Computed values

B3LYP-D4/C-PCM predicts that the fifth transition state in the aqueous cleavage of the Si-O bond of SiF3-OAl(OH)2(H2O) (a cluster model of a silicate of Al) by HF with H3O⁺ (3 further explicit waters, etchant at 1 mol/L, its parts already together, associative path; at this point: Si-O breaks) has a Si–O distance to the leaving group of 2.955 angstrom and a magnitude of the imaginary frequency ν‡ of 58 cm⁻¹.
B3LYP-D4/C-PCM predicts that the transition state in the aqueous cleavage of the Si-O bond of Si(C(CH3)3)(CH3)2-OSiH3 (a cluster model of a silylated oxide or low-k film) by HF2⁻ (3 further explicit waters, etchant at 1 mol/L, direct path with no adduct; at this point: Si-F forms, Si-O breaks and H transfer) has a Si–O distance to the leaving group of 1.812 angstrom, a magnitude of the imaginary frequency ν‡ of 110 cm⁻¹, a Si-F distance (forming bond) of 2.289 angstrom and an attack angle relative to the bond to the leaving group of 173 °.
B3LYP-D4/C-PCM predicts that the 2nd intermediate of water, aided by NH3, cleaving the Si–O bond of Si(OSiH3)3–OH (cluster model, SiO2) in aqueous solution (3 further explicit waters, etchant at 1 mol/L, associative path; at this point: adduct) has a Si–O distance to the leaving group of 1.693 angstrom.
B3LYP-D4/C-PCM predicts that the second transition state in the aqueous cleavage of the Si-O bond of Si(CH3)2(OH)-OSi(OH)3 (a cluster model of a low-k organosilicate) by HF with HCl (3 further explicit waters, etchant at 1 mol/L, its parts already together, associative path; at this point: Si-O breaks and 2 H transfers) has a Si–O distance to the leaving group of 1.990 angstrom and a magnitude of the imaginary frequency ν‡ of 640 cm⁻¹.
B3LYP-D4/C-PCM gives the third transition state in the aqueous cleavage of the Si-O bond of SiF3-OGa(OH)2(H2O) (a cluster model of a silicate of Ga) by OH⁻ (3 further explicit waters, etchant at 1 mol/L, associative path; at this point: H transfer) a Si–O distance to the leaving group of 1.676 angstrom and a magnitude of the imaginary frequency ν‡ of 595 cm⁻¹.
B3LYP-D4/C-PCM gives the third transition state in the aqueous cleavage of the Si-O bond of Si(NH2)2(OH)-OSiH3 (a cluster model of silicon oxynitride) by HF with H3PO4 (3 further explicit waters, etchant at 1 mol/L, its parts already together, associative path; at this point: Si-O forms) a Si–O distance to the leaving group of 1.653 angstrom, a magnitude of the imaginary frequency ν‡ of 51 cm⁻¹, a Si-O distance (forming bond) of 2.733 angstrom and an attack angle relative to the bond to the leaving group of 173 °.
B3LYP-D4/C-PCM predicts that TS2 of the aqueous Si(OH)3-OSi(OH)2F + HF + H3O⁺ reaction (Si–O cleavage, cluster model of SiO2) (3 further explicit waters, etchant at 1 mol/L, its parts already together, associative path; at this point: H transfer) has a Si–O distance to the leaving group of 1.872 angstrom and a magnitude of the imaginary frequency ν‡ of 523 cm⁻¹.
B3LYP-D4/C-PCM predicts that the aqueous-phase intermediate of Si-O bond breaking in cluster Si(GeH3)3-OH (SiGe model) by H2O, H3PO4-assisted (3 further explicit waters, etchant at 1 mol/L, associative path; at this point: adduct) has a Si–O distance to the leaving group of 1.902 angstrom.